Computed values

Sr₅Bi₃ in No. 193 (+0.75% [112̄0] uniaxial strain) was studied in PET-OMat-S (machine-learned potential), where its volume equals 40 Å³/atom. Within PBEsol, stannite Cu₂CdSnTe₄ (+2.4% biaxial strain in (001), no Poisson relaxation) is found to have a mean distance to the nearest neighbour of 2.658 Å, a shortest distance from Cd to its first shell of neighbours of 2.854 Å and a longest distance from Cd to its first shell of neighbours of 2.854 Å. Within PBEsol, Al₄AsP₃ in No. 215 is found to have an elastic constant C44 of 57.43 GPa, a Poisson's ratio (Hill average) of 0.275, a Vickers hardness (empirical estimate) of 6.657 GPa, a longitudinal speed of sound in a polycrystal of 7.223 km/s, a transverse speed of sound in a polycrystal of 4.027 km/s and an elastic Debye temperature of 483.4 K. MgBiVO₅ in No. 14 (+2.4% biaxial strain in (001), no Poisson relaxation) was studied in PBEsol, where its energy relative to the unstrained cell equals 7.578 meV/atom and its mean in-plane stress, positive in tension equals 3.747 GPa. HfNb₃O₈ in No. 71 (lattice fixed to that of HfTi₃O₈) was studied in r2SCAN, where its density of states within about 0.4 eV of the Fermi level equals 0.504 states/eV per atom. Within HSE06, a 2D form of WMoO₆ is found to have a theoretical band gap of 2.5 eV. Within HSE06@PBE, TlAg₂AsO₄ in No. 121 is found to have a theoretical smallest direct gap of 3.230 eV. CrN in No. 139 was studied in PW91, where its magnetic moment equals 0.0 μB/atom. CoNiGe₄ in No. 166 (lattice fixed to that of RuNiGe₄) was studied in r2SCAN, where its mean distance to the nearest neighbour equals 2.483 Å and its mean distance from the Co site to its 8 nearest neighbours equals 2.481 Å. RuIrO4 in P-421m (-1.5% biaxial strain in the (110) plane) was studied in r2SCAN, where its volume equals 10 Å³/atom. TiWAl₄ in No. 38 was studied in RPBE, where its density of states within about 0.2 eV of the Fermi level equals 0.600 states/eV per atom. Within HSE06, Ge₂CO₆ in No. 21 is found to have a theoretical smallest direct gap of 5.187 eV. Within r2SCAN, CsNbWO₆ in No. 74 is found to have a volume of 16 Å³/atom. ZrMo₃N₄ in No. 164 (at p = 6 GPa) was studied in r2SCAN, where its density of states within about 0.2 eV of the Fermi level equals 0.361 states/eV per atom. A 2D form of TiSn₂S₃Se₃ (uniaxially strained by +0.5% along a shortest lattice vector) was studied in PBEsol (remark: doubtful), where its work function equals 5.9 eV. Within LAK, LiAlTi₂O₆ in No. 25 (lattice fixed to that of LiAlZr₂O₆) (remark: doubtful: the cells may differ in a second way, such as a distortion that only some of them made, so their differences needn't come from the stated change) is found to have a hole mass (harmonic mean over directions) of 2.063 m_e.